CH3 on the (111) surface of iridium precovered with 9.7 oxygen atoms per nm², periodic surface cell of 1.03 square nanometres | rev-vdW-DF2 (remark: the layer rearranges into a higher form than its reference, and a lower one may exist; the search may have missed a lower arrangement of the layer) | shortest C-Ir distance (adsorbate C, surface Ir): 2.12 angstrom | length of the C–H bond in the adsorbed state: 1.10 angstrom